Simulation summary

B2GP-PLYP-D3(BJ)//ωB97X-D3(BJ) predicts that the gas-phase ion-pair formation e⁻ + MoCl2Br → MoCl2⁺ + Br⁻ + e⁻ (remark: not checked against measurements) has a 0 K thermochemical limit for the reaction of 8.75 eV. LAK on r²SCAN geometries gives an O atom (bonded to 1 In and 3 Zn at 1.96 to 2.11 Å) (the higher in coupling of 2 such) in a-InGaZnO (In:Ga:Zn = 1:1:4) (pristine, quenched model 4) (remark: such values missed their lab check; a learned potential made the glass) an oxygen-17 quadrupolar coupling C_Q of 1.93 MHz. r²SCAN ΔSCF on r²SCAN+rVV10 geometries predicts that an O atom (bonded to C; 5.3 Å above the adsorbate-free surface's top heavy atom) of intact adsorbed Mo(CO)6 on clean (100)-oriented TiN surface (adsorbed at an areal density of 0.86/nm²) (remark: not checked against measurements) has an initial-state part of the O 1s shift (relative to O bonded to C in gaseous hexacarbonylmolybdenum, after adding the adsorbate-free surface's work function) of -1.04 eV. LAK on r²SCAN geometries gives an O atom (bonded to 3 Ga; 1.63 Å from the defect) at interstitial H (charge -1; as a hydroxyl; nearest metals Ga at 2.4 Å, Zn at 2.4 Å, Ga at 2.7 Å, Ga at 2.9 Å and Ga at 2.9 Å) in amorphous Ga-Zn oxide (Ga:Zn = 2:1) (remark: such values missed their lab check; a learned potential made the glass; metals trap two of the electrons, and in HSE06 such forms are almost never as stable as charge +1; includes a lasting rearrangement of the glass) an oxygen-17 quadrupolar coupling C_Q of -2.09 MHz.